IrNaRbBr6 in No. 149 by r²SCAN+rVV10 -> computed Eg 0.2 eV